Computed values

We ran MACE-MPA-0 (machine-learned potential) on monoclinic Pt7Ni [P2/m] (-2% biaxial strain in the (001) plane) and found that its energy relative to the unstrained cell is 14.62 meV/atom and its mean in-plane stress, positive in tension is -8.158 GPa.

We ran r²SCAN on orthorhombic AgCu3V2F12 [Cmmm] and found that its largest spin moment on one atom is 1.840 μB.